[transition-state theory on rev-vdW-DF2//r2SCAN+rVV10] amorphous InGaZnO4 with 6.9×10¹⁴ OH/cm², reaction O-TaCl4* + H2O → O-TaCl3(OH)* + HCl (co-reactant's ligand exchange; following O-H* + TaCl5 → O-TaCl4* + HCl; the grafted Ta is bonded to one O and one OH of the surface), 1.16 nm² supercell (remark: r2SCAN+rVV10 missed its lab check on barriers; a higher saddle may lie on the way; one patch of a glass that a learned potential made): common logarithm of the barrier-crossing frequency per free site, in s⁻¹, from the gas at 1 Torr and 200 °C = 0.0, common logarithm of the barrier-crossing frequency per free site, in s⁻¹, from the gas at 1 Torr and 300 °C = 0.4, common logarithm of the barrier-crossing frequency per free site, in s⁻¹, from the gas at 1 Torr and 400 °C = 0.8
[transition-state theory on ωB97M-V//r2SCAN+rVV10] H-covered 3C-SiC(001)-2×1, reaction CH3(g) + H* → CH4(g) (abstraction by a radical) at a surface Si atom, 1.52 nm² supercell (remark: r2SCAN+rVV10 missed its lab check on barriers): common logarithm of the barrier-crossing frequency per free site, in s⁻¹, from the gas at 1 Torr and 1100 °C = 3.4, common logarithm of the barrier-crossing frequency per free site, in s⁻¹, from the gas at 1 Torr and 1350 °C = 3.6, common logarithm of the barrier-crossing frequency per free site, in s⁻¹, from the gas at 1 Torr and 1600 °C = 3.8
[transition-state theory on HSE06-D3(BJ)//r2SCAN+rVV10] Ge(100)-(2×1), with one Cl on each dimer atom, etch step (*Ge)2GeCl2 + Cl(g) → (*Ge)GeCl3 + *Ge• (Cl• breaking the Ge-Ge back bond; once the site has reacted with 1 Cl2), 1.28 nm² cell (remark: this method missed its lab check on barriers; includes the strain of a crowded layer; semilocal DFT tends to lower or remove radicals' barriers; the path was followed in a higher electronic state; without the halogen atom's spin-orbit coupling): log10 of the gas-surface reaction rate per open site in s⁻¹ at 1 Torr and 25 °C, gas phase as the initial state = 4.7, log10 of the gas-surface reaction rate per open site in s⁻¹ at 1 Torr and 250 °C, gas phase as the initial state = 4.2, log10 of the gas-surface reaction rate per open site in s⁻¹ at 1 Torr and 600 °C, gas phase as the initial state = 4.0
[transition-state theory on r2SCAN+rVV10] otherwise H-covered Si(001) with a (2×1) reconstruction, reaction Si3H8(g) → Si2H5* + SiH3* (dissociative adsorption; Si2H5 goes to the Si atom and SiH3 to the Ge atom) at neighbouring atoms of two dimers in one row (bare Si and bare Ge), 2.36 nm² supercell (remark: this method missed its lab check on barriers; a lower path may exist): common logarithm of the barrier-crossing frequency per free site, in s⁻¹, from the gas at 1 Torr and 400 °C = 2.2, common logarithm of the barrier-crossing frequency per free site, in s⁻¹, from the gas at 1 Torr and 600 °C = 1.8, common logarithm of the barrier-crossing frequency per free site, in s⁻¹, from the gas at 1 Torr and 800 °C = 1.6, common logarithm of the barrier-crossing frequency per free site, in s⁻¹, from the gas at 1 Torr and 1000 °C = 1.5, log10 of the surface reaction rate constant in s⁻¹, starting from the adsorbed state, at 400 °C = 9.7, log10 of the surface reaction rate constant in s⁻¹, starting from the adsorbed state, at 600 °C = 10.2